Computed values

| Compound | Space group | Case | Functional | Result |
|---|---|---|---|---|
| O5 Sc2 Se1 Sr3 | #123 | lattice fixed to that of Sr3Sc2O5Te | r²SCAN | mean distance to the closest neighbouring atom 2.343 Å; mean bond length between the Se site and its 22 nearest neighbours 3.754 Å |
| Au3 Cu2 Ni6 Zn1 | #12 | - | PBEsol | mean nearest-neighbour (NN) distance of zinc for a coordination number of 12 2.602 Å; mean nearest-neighbour (NN) distance of copper for a coordination number of 12 2.596 Å |